First-principles data

According to DFT-LDA, the (101) surface plane of Zr<sub>2</sub>Si (dizirconium silicide) in I4/mcm (film thickness 10.3 Å) has a work function of 3.14 eV.